Relaxed structures from a DFT study of these cases:
- interstitial P in NbSi2 (P6222)
- off-center P on Nb's site in NbSi2 (P6222)
- P on Si's site in NbSi2 (P6222)
- P on Si's site near Si on Nb's site in NbSi2 (P6222)

They can include metastable forms and reference structures, such as a clean host or a free molecule. Learned potentials proposed many of the starting structures, and made any amorphous part.

A periodic cell (Nb80PSi162), relaxed in r2SCAN:
243
Lattice="14.3803 0 0 -7.1902 12.4537 0 0 0 19.755" pbc="T T T"
Si 10.465 0.513 1.097
Si 1.155 0.713 1.059
Si 5.913 0.658 1.099
Si 12.481 1.754 1.07
Nb 3.597 2.08 1.1
Nb 8.337 2.057 1.094
Si 1.285 3.518 1.083
Si 6.029 3.489 1.097
Si 10.692 3.54 1.053
Si -1.193 4.775 1.128
Si 3.534 4.81 1.097
Si 8.307 4.802 1.102
Nb -3.574 6.198 1.096
Nb 1.207 6.231 1.095
Nb 5.99 6.232 1.097
Si -1.143 7.618 1.103
Si 3.641 7.637 1.098
Si 8.447 7.649 1.098
Si 1.132 8.946 1.095
Si -3.657 8.959 1.098
Si 5.919 8.965 1.097
Nb -6.005 10.417 1.102
Nb -1.227 10.363 1.098
Nb 3.564 10.359 1.1
Si 1.146 11.734 1.097
Si 6.044 11.739 1.117
Si -3.56 11.803 1.101
Nb 11.986 0.079 3.244
Nb 2.36 0.037 3.293
Si 4.785 1.322 3.298
Si 9.539 1.33 3.314
P -0.003 1.429 3.329
Si 7.182 2.839 3.299
Si 12.012 2.842 3.283
Si 2.44 2.872 3.299
Nb 0.023 4.112 3.333
Nb 9.598 4.147 3.297
Nb 4.799 4.166 3.295
Si -2.379 5.476 3.297
Si 2.398 5.479 3.292
Si 7.191 5.473 3.297
Si 0 6.985 3.295
Si 4.794 6.99 3.295
Si 9.587 6.978 3.291
Nb -2.402 8.303 3.29
Nb 2.394 8.309 3.294
Nb 7.188 8.307 3.289
Si -4.796 9.629 3.294
Si -0.012 9.616 3.296
Si 4.788 9.621 3.291
Si -2.415 11.143 3.295
Si 2.378 11.143 3.288
Si 7.177 11.109 3.308
Nb -0.021 12.449 3.301
Si 3.648 0.66 5.486
Si 8.434 0.655 5.495
Si 13.227 0.652 5.51
Nb 1.2 2.071 5.47
Nb 5.989 2.076 5.492
Nb 10.786 2.077 5.482
Si -1.259 3.509 5.52
Si 3.551 3.497 5.497
Si 8.332 3.494 5.489
Si 1.264 4.814 5.49
Si 6.05 4.812 5.494
Si 10.848 4.806 5.49
Nb -1.197 6.229 5.493
Nb 3.595 6.231 5.489
Nb 8.393 6.225 5.487
Si -3.653 7.648 5.488
Si 1.14 7.646 5.489
Si 5.935 7.651 5.487
Si -1.146 8.961 5.488
Si 3.649 8.966 5.488
Si 8.442 8.961 5.487
Nb -3.604 10.382 5.488
Nb 1.2 10.38 5.485
Nb 5.99 10.389 5.486
Si -6.047 11.794 5.499
Si -1.265 11.794 5.493
Si 3.542 11.805 5.466
Si 1.141 0.666 7.687
Si 5.933 0.658 7.684
Si 10.726 0.66 7.678
Nb -1.199 2.075 7.69
Nb 3.595 2.074 7.685
Nb 8.388 2.076 7.682
Si 1.257 3.493 7.68
Si 6.051 3.494 7.685
Si 10.841 3.49 7.683
Si -1.254 4.814 7.69
Si 3.539 4.813 7.686
Si 8.332 4.811 7.684
Nb -3.595 6.228 7.68
Nb 1.199 6.227 7.683
Nb 5.992 6.231 7.683
Si -1.141 7.648 7.684
Si 3.654 7.648 7.683
Si 8.444 7.643 7.684
Si -3.653 8.964 7.684
Si 1.141 8.964 7.683
Si 5.933 8.963 7.683
Nb -5.994 10.38 7.681
Nb -1.199 10.378 7.684
Nb 3.595 10.384 7.678
Si -3.538 11.797 7.683
Si 1.258 11.794 7.684
Si 6.046 11.794 7.691
Nb 2.397 -0.001 9.876
Nb 7.19 0.001 9.877
Nb 11.982 0.003 9.877
Si 0 1.318 9.88
Si 4.794 1.318 9.878
Si 9.587 1.319 9.877
Si 2.398 2.835 9.877
Si 7.192 2.835 9.879
Si 11.981 2.836 9.879
Nb 0.001 4.151 9.877
Nb 4.795 4.152 9.877
Nb 9.587 4.152 9.878
Si -2.399 5.469 9.88
Si 2.397 5.47 9.878
Si 7.191 5.47 9.878
Si 0 6.986 9.877
Si 4.794 6.988 9.877
Si 9.587 6.985 9.878
Nb -2.397 8.302 9.878
Nb 2.397 8.304 9.877
Nb 7.19 8.304 9.878
Si -4.794 9.62 9.878
Si 0 9.62 9.877
Si 4.792 9.622 9.875
Si -2.397 11.137 9.877
Si 2.398 11.137 9.877
Si 7.19 11.136 9.879
Si 3.654 0.657 12.07
Si 8.447 0.659 12.072
Si 13.24 0.657 12.072
Nb 1.2 2.075 12.071
Nb 5.993 2.075 12.072
Nb 10.786 2.074 12.074
Si -1.255 3.492 12.071
Si 3.539 3.493 12.07
Si 8.332 3.492 12.074
Si 1.257 4.81 12.071
Si 6.051 4.81 12.073
Si 10.841 4.808 12.076
Nb -1.198 6.226 12.072
Nb 3.597 6.228 12.071
Nb 8.389 6.227 12.073
Si -3.652 7.641 12.074
Si 1.142 7.644 12.071
Si 5.935 7.645 12.073
Si -1.14 8.959 12.072
Si 3.654 8.962 12.072
Si 8.447 8.961 12.074
Nb -3.594 10.376 12.072
Nb 1.199 10.377 12.072
Nb 5.992 10.378 12.072
Si -6.048 11.793 12.072
Si -1.255 11.794 12.072
Si 3.538 11.795 12.074
Si 1.143 0.66 14.261
Si 5.937 0.657 14.266
Si 10.728 0.656 14.272
Nb -1.2 2.076 14.262
Nb 3.599 2.075 14.262
Nb 8.392 2.073 14.269
Si 1.261 3.493 14.263
Si 6.053 3.493 14.266
Si 10.846 3.487 14.272
Si -1.256 4.805 14.262
Si 3.541 4.81 14.264
Si 8.333 4.808 14.269
Nb -3.594 6.224 14.273
Nb 1.2 6.226 14.264
Nb 5.995 6.227 14.267
Si -1.14 7.641 14.267
Si 3.655 7.645 14.266
Si 8.445 7.643 14.269
Si -3.649 8.958 14.267
Si 1.14 8.959 14.266
Si 5.935 8.962 14.268
Nb -5.989 10.378 14.27
Nb -1.197 10.376 14.265
Nb 3.596 10.378 14.268
Si -3.532 11.792 14.263
Si 1.256 11.796 14.265
Si 6.048 11.796 14.268
Si 0.018 1.327 16.433
Nb 11.985 0.001 16.47
Si 4.795 1.317 16.457
Si 9.592 1.315 16.47
Si 2.41 2.84 16.451
Si 7.191 2.829 16.461
Si 11.989 2.834 16.477
Nb 9.589 4.148 16.465
Nb 0.009 4.155 16.45
Nb 4.8 4.152 16.46
Si -2.383 5.456 16.462
Si 2.406 5.473 16.457
Si 7.195 5.469 16.464
Si -0.002 6.974 16.464
Si 4.797 6.987 16.459
Si 9.584 6.978 16.465
Nb -2.397 8.29 16.464
Nb 2.396 8.3 16.459
Nb 7.191 8.31 16.466
Si -4.789 9.615 16.462
Si -0.006 9.611 16.458
Si 4.796 9.625 16.464
Si -2.399 11.131 16.461
Si 2.387 11.128 16.456
Si 7.188 11.147 16.461
Nb -4.788 12.449 16.45
Nb -0.001 12.452 16.462
Nb 1.216 2.088 18.618
Si 1.271 4.811 18.647
Si 10.853 4.788 18.639
Si -6.027 11.799 18.645
Si 3.523 11.752 18.635
Si 8.432 0.638 18.659
Si 3.651 0.658 18.653
Si 13.268 0.732 18.656
Nb 10.806 2.034 18.701
Nb 5.989 2.073 18.656
Si -1.156 3.401 18.68
Si 3.545 3.496 18.657
Si 8.32 3.493 18.658
Si 6.048 4.814 18.656
Nb -1.187 6.189 18.671
Nb 3.606 6.229 18.655
Nb 8.392 6.223 18.664
Si -3.647 7.635 18.657
Si 1.142 7.633 18.652
Si 5.935 7.654 18.656
Si -1.143 8.94 18.657
Si 3.651 8.958 18.652
Si 8.442 8.965 18.661
Nb -3.595 10.372 18.66
Nb 1.183 10.362 18.65
Nb 5.989 10.406 18.663
Si -1.266 11.786 18.653

A periodic cell (Nb80PSi162), relaxed in r2SCAN:
243
Lattice="14.3803 0 0 -7.1902 12.4537 0 0 0 19.755" pbc="T T T"
Si 10.482 0.517 1.097
Si 1.139 0.669 1.073
Si 5.915 0.658 1.098
Si 12.558 1.716 1.097
Nb 3.584 2.099 1.096
Nb 8.349 2.058 1.096
P 1.328 3.534 1.097
Si 6.039 3.489 1.095
Si 10.739 3.518 1.067
Si -1.248 4.804 1.122
Si 3.556 4.821 1.097
Si 8.32 4.799 1.101
Nb 1.213 6.206 1.099
Nb 6 6.231 1.097
Nb 10.8 6.193 1.096
Si -1.139 7.618 1.101
Si 3.645 7.637 1.1
Si 8.445 7.643 1.097
Si 1.131 8.945 1.097
Si -3.658 8.958 1.097
Si 5.919 8.957 1.094
Nb -1.224 10.363 1.097
Nb 3.56 10.353 1.099
Nb 8.367 10.408 1.099
Si 1.154 11.736 1.097
Si 6.02 11.692 1.128
Si -3.559 11.81 1.094
Nb 2.371 0.033 3.283
Nb 11.953 0.044 3.254
Si 4.787 1.325 3.292
Si 9.542 1.326 3.314
Si -0.045 1.428 3.272
Si 2.426 2.843 3.326
Si 7.185 2.837 3.299
Si 12.051 2.823 3.293
Nb 0.04 4.146 3.284
Nb 9.601 4.14 3.295
Nb 4.798 4.157 3.29
Si -2.384 5.482 3.304
Si 2.416 5.485 3.302
Si 7.195 5.467 3.295
Si 0.001 6.984 3.291
Si 4.797 6.987 3.294
Si 9.587 6.981 3.292
Nb -2.401 8.305 3.29
Nb 2.393 8.304 3.291
Nb 7.188 8.309 3.288
Si -4.799 9.632 3.292
Si -0.012 9.617 3.296
Si 4.789 9.617 3.292
Si -2.417 11.145 3.293
Si 2.373 11.137 3.291
Si 7.17 11.158 3.307
Nb -0.023 12.45 3.299
Si 3.643 0.664 5.486
Si 8.433 0.655 5.494
Si 13.239 0.663 5.475
Nb 1.206 2.08 5.494
Nb 5.988 2.077 5.491
Nb 10.786 2.079 5.479
Si -1.23 3.504 5.502
Si 3.552 3.501 5.5
Si 8.333 3.493 5.489
Si 1.257 4.817 5.485
Si 6.051 4.812 5.493
Si 10.851 4.803 5.489
Nb -1.198 6.233 5.493
Nb 3.598 6.232 5.491
Nb 8.394 6.225 5.485
Si 1.14 7.646 5.489
Si 5.937 7.65 5.487
Si -3.653 7.651 5.487
Si -1.147 8.962 5.488
Si 3.648 8.965 5.488
Si 8.44 8.964 5.485
Nb -3.606 10.385 5.486
Nb 1.196 10.379 5.488
Nb 5.99 10.383 5.486
Si -6.054 11.812 5.487
Si -1.266 11.796 5.492
Si 3.537 11.802 5.478
Si 1.136 0.662 7.686
Si 5.931 0.66 7.684
Si 10.726 0.662 7.677
Nb -1.199 2.077 7.683
Nb 3.594 2.078 7.685
Nb 8.388 2.077 7.682
Si 1.259 3.497 7.683
Si 6.051 3.495 7.685
Si 10.844 3.491 7.681
Si -1.254 4.811 7.685
Si 3.537 4.814 7.688
Si 8.332 4.811 7.683
Nb -3.594 6.23 7.679
Nb 1.199 6.229 7.683
Nb 5.992 6.231 7.683
Si -1.141 7.649 7.684
Si 3.654 7.649 7.685
Si 8.444 7.645 7.682
Si -3.653 8.966 7.683
Si 1.14 8.964 7.683
Si 5.934 8.965 7.682
Nb -5.994 10.381 7.677
Nb -1.2 10.38 7.683
Nb 3.595 10.384 7.68
Si -3.54 11.798 7.683
Si 1.256 11.795 7.685
Si 6.046 11.802 7.679
Nb 2.396 0.001 9.878
Nb 7.19 0.001 9.878
Nb 11.983 0.002 9.876
Si -0.001 1.319 9.878
Si 4.793 1.318 9.879
Si 9.588 1.319 9.877
Si 2.396 2.835 9.878
Si 7.191 2.835 9.879
Si 11.983 2.835 9.877
Nb 0 4.152 9.877
Nb 4.794 4.152 9.878
Nb 9.588 4.152 9.877
Si -2.398 5.47 9.878
Si 2.396 5.471 9.879
Si 7.191 5.469 9.877
Si -0.001 6.986 9.877
Si 4.794 6.987 9.877
Si 9.587 6.986 9.876
Nb -2.398 8.304 9.878
Nb 2.396 8.304 9.878
Nb 7.19 8.304 9.877
Si -4.796 9.622 9.876
Si -0.001 9.621 9.877
Si 4.793 9.623 9.876
Si -2.398 11.138 9.877
Si 2.397 11.137 9.878
Si 7.188 11.137 9.875
Si 3.653 0.658 12.073
Si 8.447 0.659 12.072
Si 13.24 0.658 12.073
Nb 1.199 2.075 12.073
Nb 5.993 2.074 12.072
Nb 10.786 2.074 12.074
Si -1.255 3.491 12.072
Si 3.539 3.491 12.071
Si 8.333 3.491 12.074
Si 1.256 4.809 12.072
Si 6.051 4.809 12.073
Si 10.842 4.808 12.075
Nb -1.198 6.226 12.072
Nb 3.597 6.227 12.072
Nb 8.389 6.226 12.073
Si -3.652 7.641 12.074
Si 1.141 7.643 12.071
Si 5.936 7.644 12.073
Si -1.141 8.959 12.073
Si 3.654 8.962 12.071
Si 8.447 8.961 12.074
Nb -3.595 10.376 12.072
Nb 1.199 10.377 12.072
Nb 5.993 10.378 12.073
Si -6.049 11.793 12.072
Si -1.255 11.794 12.073
Si 3.539 11.795 12.073
Si 1.143 0.659 14.265
Si 5.936 0.656 14.267
Si 10.729 0.655 14.273
Nb -1.198 2.075 14.267
Nb 3.597 2.075 14.267
Nb 8.394 2.073 14.27
Si 1.261 3.493 14.267
Si 6.054 3.491 14.265
Si 10.847 3.486 14.271
Si -1.255 4.804 14.264
Si 3.541 4.807 14.262
Si 8.334 4.808 14.268
Nb -3.594 6.223 14.273
Nb 1.2 6.225 14.265
Nb 5.995 6.225 14.267
Si -1.14 7.64 14.267
Si 3.655 7.645 14.265
Si 8.446 7.642 14.268
Si -3.648 8.958 14.267
Si 1.14 8.958 14.266
Si 5.936 8.961 14.267
Nb -5.989 10.378 14.271
Nb -1.198 10.376 14.267
Nb 3.596 10.377 14.268
Si -3.533 11.792 14.266
Si 1.256 11.795 14.265
Si 6.049 11.797 14.269
Si 0.023 1.333 16.448
Si 4.795 1.315 16.461
Si 9.593 1.313 16.472
Si 2.404 2.832 16.465
Si 7.192 2.828 16.462
Si 11.987 2.832 16.475
Nb 9.59 4.148 16.464
Nb 0.008 4.155 16.456
Nb 4.8 4.151 16.459
Si -2.384 5.455 16.463
Si 2.411 5.477 16.45
Si 7.196 5.468 16.463
Si 0 6.975 16.464
Si 4.796 6.985 16.457
Si 9.586 6.978 16.465
Nb -2.396 8.289 16.464
Nb 2.397 8.299 16.459
Nb 7.191 8.308 16.465
Si -4.788 9.616 16.462
Si -0.005 9.61 16.458
Si 4.795 9.622 16.461
Si -2.399 11.13 16.462
Si 2.387 11.127 16.456
Si 7.189 11.147 16.461
Nb -4.788 12.451 16.457
Nb 0 12.452 16.462
Nb 4.796 12.452 16.471
Si 3.562 3.501 18.648
Si 1.279 4.831 18.624
Si 10.851 4.781 18.643
Si -6.031 11.8 18.646
Si 3.522 11.752 18.636
Si 8.434 0.638 18.659
Si 3.652 0.66 18.659
Si 13.264 0.723 18.657
Nb 10.808 2.027 18.696
Nb 1.213 2.113 18.666
Nb 5.992 2.072 18.659
Si -1.183 3.398 18.678
Si 8.327 3.49 18.658
Si 6.052 4.812 18.656
Nb -1.183 6.188 18.667
Nb 3.603 6.228 18.66
Nb 8.393 6.222 18.662
Si -3.644 7.633 18.658
Si 1.144 7.635 18.658
Si 5.936 7.649 18.655
Si -1.143 8.939 18.657
Si 3.652 8.955 18.651
Si 8.443 8.963 18.658
Nb -3.595 10.373 18.66
Nb 1.184 10.36 18.651
Nb 5.989 10.396 18.655
Si -1.264 11.786 18.654
